Calculated properties

1. B1 Bi1 O3 [P21/c, monoclinic]: HSE06 min[E_CB2(k) − E_CB1(k)] for k near the CBM (HSE06, up to 5 eV) 0.00 eV
2. La1 N1 O2 Ti1 [I212121, orthorhombic]: HSE06 min[E_CB2(k) − E_CB1(k)] for k near the CBM (HSE06, up to 5 eV) 0.10 eV